[GGA-PBE] monoclinic In2SrBaO5 (Cc), neutral In vacancy (V(In)) (6-fold site), 36-atom supercell, elemental reference states: defect formation enthalpy ΔH_f = 7.2 eV
[r²SCAN] trigonal Cu2Ru4Ta3Ti3 (P-3m1) (remark: doubtful: it includes the strain energy of another functional's geometry): formation energy = -0.4 eV per atom